Computed values

Compound & Symmetry & Case & Theory & Remark & Result \\
\hline
tetragonal BaTiO$_3$(001) thin film (space group P4mm) with vanadium (001) top and bottom electrodes shorted together & - & 16 cation planes thick, ending in TiO2 below and BaO above, bcc V strained to fit the film, abrupt single-domain model, polarized away from the top interface, planes counted from the interface that the polarization points away from & r²SCAN+rVV10 & not checked against measurements; the electrode is strained by up to 5.9% & DOS at the Fermi level in cation layer 1 0.031 per eV per cation; DOS at the Fermi level in cation layer 2 0.57 per eV per cation; DOS at the Fermi level in cation layer 3 0.0063 per eV per cation; DOS at the Fermi level in cation layer 4 0.47 per eV per cation; DOS at the Fermi level in cation layer 5 0.0047 per eV per cation; DOS at the Fermi level in cation layer 6 0.28 per eV per cation \\
P21/c monoclinic phase of ZrO$_2$ with Ge dopants occupying 6.25% of cation sites & - & clamped to the polar phase's (111) plane at +3% biaxial strain, in its own lowest orientation, one quasi-random Zr30Ge2O64 cell & HSE06 on r²SCAN+rVV10 geometries & not checked against measurements & calculated electronic band gap (counting any defect levels) 5.04 eV \\
MoF$_2$(OH)$_3$(H$_2$O)⁻ (aq) & - & octahedral, triplet & B3LYP-D4/C-PCM with 12 explicit outer waters & - & mean Mo–F bond distance 2.050 angstrom; Mo–O(H) bond length (avg.) 1.953 angstrom; average Mo–O distance to the coordinated water molecules 2.332 angstrom; H-bond count with outer waters (solute as donor) 5; number of hydrogen bonds accepted from outer-sphere water molecules 9 \\
gaseous Ca(O2CH)2⁺ & - & doublet, rearranged, cation of: bis(formato)calcium & ωB97X-D3(BJ) & - & zero point energy (ZPE) 1.216 eV \\
CsCl-structured NiAl(110) dosed with 7.5 C atoms per nm² at random positions and annealed & - & mean of 2 samples, 93 Å² surface cell & PBEsol + Boltzmann transport & the same calculation in r2SCAN missed its lab check on pure metals & complement of the specularity parameter, 1 - p (0 for specular scattering) 1.060; one surface's contribution to (ρ − ρ$_0$)d in a thick film, averaged over all current directions 14.59 μΩ cm nm; excess resistivity × film thickness per surface, thick-film limit, for current flow along [001] 10.01 μΩ cm nm; excess resistivity × film thickness per surface, thick-film limit, for current flow along [1-10] 19.21 μΩ cm nm \\
untwisted (0°) InSe bilayer with AbbA BccB interlayer registry & - & at +4% biaxial strain, sites lettered from the bottom, anions in capitals & HSE06 on r²SCAN+rVV10 geometries & not checked against measurements & VBM relative to the vacuum level above (at 0.15 of the way from Γ to K) -5.946 eV; VBM weight on layer 1 from the bottom 53 %; VBM weight on layer 2 from the bottom 47 %; Γ-valley conduction band edge E$_c$ relative to the vacuum level on the upper side -4.806 eV; fraction of the CBM state localized on layer 1 from the bottom 46 %; fraction of the CBM state localized on layer 2 from the bottom 54 % \\
gas-phase reaction CH3C(CH3)O → CH3CO + CH3 & - & - & ωB97M-V//PBE0-D3(BJ) & - & 298 K enthalpy of reaction 354.4 kJ mol⁻¹ \\
zinc-blende SiGe & F-43m & Si self-interstitial, an ordered alloy, charge 0 & DFT (r2SCAN) & leaves out electrons in basins with no nucleus & Bader effective charge of an individual Si atom at a distance of 1.3 Å from the defect center 0.04 e; Bader effective charge of an individual Ge atom at a distance of 1.4 Å from the defect center -0.06 e; Bader effective charge of an individual Si atom at a distance of 1.7 Å from the defect center -0.16 e; Bader effective charge of an individual Ge atom at a distance of 2.8 Å from the defect center -0.37 e; Ge Bader charge (mean of 2 atoms, 3.1 Å from defect centre) -0.39 e; Bader effective charge of an individual Si atom at a distance of 3.1 Å from the defect center 0.35 e \\